First-principles data

Cd$_{2}$ZnPuO$_{6}$ (R3, No. 146) / r2SCAN / nearest neighbours (Zn–O): 2.06 Å / nearest neighbours (Pu–O): 2.07 Å / nearest neighbours (Cd–O): 2.21 Å